First-principles data

Crystal & Symmetry & Case & Method & Remark & Binding energy of the complex for (Lu$_{Hf}$–N$_{O}$)[+5] from Lu$_{Hf}$[0] + N$_{O}$[+5] (energy cost of separating the pair) [eV] \\
\hline
monoclinic HfO2 & P21/c & Lu on Hf's site next to N on O's site & HSE06 & the host may rearrange around Lu_Hf–N_O(+5); Lu_Hf–N_O(+5) may not be converged; N_O(+5) may not be converged & 1.22 \\